DFT results

## Cr5P4I4 (#156), +3% biaxial strain in the (0001) plane
PBEsol results
net spin moment: 0.99 μ_B/atom